Computed values

r2SCAN with HSE06's shift run on a-Se-As-Ge-Te (17 at.% As, 14 at.% Ge and 12 at.% Te, balance Se) (remark: a learned potential made the glass; this method failed a lab check: Tauc gap, between like materials) finished: computed optical band gap (Tauc) = 1.39 eV
r2SCAN with HSE06's shift run on a-Al27B7.3Zr5.1Si3.4O34.3N22.9 (remark: a learned potential made the glass) finished: computed optical band gap (Tauc) = 4.21 eV, refractive index at 633 nm = 1.926
r2SCAN with HSE06's shift run on a-(Ti0.89Zr0.11)O2 (remark: a learned potential made the glass) finished: computed optical band gap (Tauc) = 4.08 eV, refractive index at 633 nm = 2.396
r2SCAN with HSE06's shift run on amorphous Si10Al7Te83 oxide (remark: a learned potential made the glass) finished: computed optical band gap (Tauc) = 3.64 eV, refractive index at 633 nm = 2.095
r2SCAN with HSE06's shift run on a-Se-Sb-In (27 at.% Sb and 19 at.% In, balance Se) (remark: a learned potential made the glass; this method failed a lab check: Tauc gap, between like materials) finished: computed optical band gap (Tauc) = 0.894 eV
r2SCAN with HSE06's shift run on a-Sb-Se-Ge (38 at.% Se and 24 at.% Ge, balance Sb) (remark: a learned potential made the glass; this method failed a lab check: Tauc gap, between like materials) finished: computed optical band gap (Tauc) = 0.602 eV
r2SCAN with HSE06's shift run on amorphous Hf65La35 oxynitride with 50% N (remark: a learned potential made the glass) finished: computed optical band gap (Tauc) = 3.18 eV, refractive index at 633 nm = 2.422
r2SCAN with HSE06's shift run on amorphous Zr0.81Hf0.14Si0.05O0.8N0.8 (remark: a learned potential made the glass) finished: computed optical band gap (Tauc) = 3.06 eV, refractive index at 633 nm = 2.577
r2SCAN with HSE06's shift run on a-Si35Sr7.2O19.1N38.7 (remark: a learned potential made the glass) finished: computed optical band gap (Tauc) = 4.79 eV, refractive index at 633 nm = 1.864
r2SCAN with HSE06's shift run on amorphous Hf55Al45 oxynitride with 12% N (remark: a learned potential made the glass) finished: computed optical band gap (Tauc) = 4.56 eV, refractive index at 633 nm = 1.999
r2SCAN with HSE06's shift run on a-S-Si-Ge-Sb (24 at.% Si, 15 at.% Ge and 10 at.% Sb, balance S) (remark: a learned potential made the glass; this method failed a lab check: Tauc gap, between like materials) finished: computed optical band gap (Tauc) = 1.41 eV
r2SCAN with HSE06's shift run on a-Te-Si (23 at.% Si, balance Te) (remark: a learned potential made the glass; this method failed a lab check: Tauc gap, between like materials) finished: computed optical band gap (Tauc) = 0.998 eV
r2SCAN with HSE06's shift run on a-Se-Ge-Sb (16 at.% Ge and 16 at.% Sb, balance Se) (remark: a learned potential made the glass; this method failed a lab check: Tauc gap, between like materials) finished: computed optical band gap (Tauc) = 1.61 eV
r2SCAN with HSE06's shift run on amorphous La80Al20 oxide (remark: a learned potential made the glass) finished: computed optical band gap (Tauc) = 5.17 eV, refractive index at 633 nm = 2.027
r2SCAN with HSE06's shift run on a-Ca-Si-O (cation ratio Ca:Si = 50:50) (remark: a learned potential made the glass) finished: computed optical band gap (Tauc) = 6.25 eV, refractive index at 633 nm = 1.640
r2SCAN with HSE06's shift run on a-Zr-La-Si-O (cation ratio Zr:La:Si = 53:34:13) (remark: a learned potential made the glass) finished: computed optical band gap (Tauc) = 5.31 eV, refractive index at 633 nm = 2.054
r2SCAN with HSE06's shift run on a-B-Si-O (cation ratio B:Si = 67:33) (remark: a learned potential made the glass) finished: computed optical band gap (Tauc) = 8.18 eV, refractive index at 633 nm = 1.445
r2SCAN with HSE06's shift run on a-Hf-Sc-O (cation ratio Hf:Sc = 58:42) (remark: a learned potential made the glass) finished: computed optical band gap (Tauc) = 5.38 eV, refractive index at 633 nm = 2.088
r2SCAN with HSE06's shift run on a-Se-Si-Ge-Te (27 at.% Si, 25 at.% Ge and 18 at.% Te, balance Se) (remark: a learned potential made the glass; this method failed a lab check: Tauc gap, between like materials) finished: computed optical band gap (Tauc) = 1.08 eV
r2SCAN with HSE06's shift run on a-(Al0.55La0.45)2O3 (remark: a learned potential made the glass) finished: computed optical band gap (Tauc) = 5.70 eV, refractive index at 633 nm = 1.866
r2SCAN with HSE06's shift run on a-Si32.9B3.7O47.6N15.9 (remark: a learned potential made the glass) finished: computed optical band gap (Tauc) = 5.96 eV, refractive index at 633 nm = 1.582
r2SCAN with HSE06's shift run on a-Se-Ge (37 at.% Ge, balance Se) (remark: a learned potential made the glass; this method failed a lab check: Tauc gap, between like materials) finished: computed optical band gap (Tauc) = 1.34 eV
r2SCAN with HSE06's shift run on a-Ta-Ti-O (cation ratio Ta:Ti = 54:46) (remark: a learned potential made the glass) finished: computed optical band gap (Tauc) = 4.25 eV, refractive index at 633 nm = 2.241
r2SCAN with HSE06's shift run on a-Se-Si (33 at.% Si, balance Se) (remark: a learned potential made the glass; this method failed a lab check: Tauc gap, between like materials) finished: computed optical band gap (Tauc) = 2.59 eV